| formula | system | theory | remark | result |
|---|---|---|---|---|
| reaction Co(iPr-amd)* → Co(CH3CH(CH3)NC(CH2)NCH(CH3)CH3)* + H* on Co/Si-terminated CoSi2(110) | iPr-amd: N,N'-diisopropylacetamidinate | harmonic transition-state theory on rev-vdW-DF2 | this method missed its lab check on barriers; a much lower path may exist | log10 of the forward rate coefficient in s⁻¹ at 200 °C -3.9; log10 of the forward rate coefficient in s⁻¹ at 300 °C -1.1; log10 of the forward rate coefficient in s⁻¹ at 400 °C 0.9; 300 °C reverse rate constant per site at unit coverages, log10(k/s⁻¹) 2.9 |
| reaction Hf(HN(CH3)2)(N(CH3)2)CpN* → Hf(N(CH3)2)CpN* + HN(CH3)2* on Hf/N-terminated HfN(100) | - | harmonic transition-state theory on optB88-vdW//rev-vdW-DF2 | the same calculation in rev-vdW-DF2 missed its lab check on barriers; the barrier may be far too high, as the path may not begin at the reactant's lowest pose; no saddle, as the path falls straight to the products | log10 of the forward rate coefficient in s⁻¹ at 200 °C 3.4; log10 of the forward rate coefficient in s⁻¹ at 300 °C 5.2; log10 of the forward rate coefficient in s⁻¹ at 400 °C 6.4; 300 °C reverse rate constant per site at unit coverages, log10(k/s⁻¹) 1.8 |
| CH₃CHCH₂* → CH₂CHCH₂* + H* on Pt(111) | - | harmonic transition-state theory on optB88-vdW//rev-vdW-DF2 | the same calculation in rev-vdW-DF2 missed its lab check on barriers | log10 of the forward rate coefficient in s⁻¹ at 200 °C 4.4; log10 of the forward rate coefficient in s⁻¹ at 300 °C 5.8; log10 of the forward rate coefficient in s⁻¹ at 400 °C 6.8; 300 °C reverse rate constant per site at unit coverages, log10(k/s⁻¹) 4.8; log10 of the reactive sticking probability at 300 °C -0.1 |
| surface reaction CH₂C(O)CHC(CH₂)O* + O* ⟶ CH₂C(O)CHC(CH)O* + OH* on the Rh(100) slab | - | harmonic transition-state theory on RPBE//rev-vdW-DF2 | - | base-10 logarithm of the per-site forward rate constant in s⁻¹ at 200 °C and unit coverages 0.2; base-10 logarithm of the per-site forward rate constant in s⁻¹ at 300 °C and unit coverages 2.4; base-10 logarithm of the per-site forward rate constant in s⁻¹ at 400 °C and unit coverages 3.9; 300 °C reverse rate constant per site at unit coverages, log10(k/s⁻¹) 2.9 |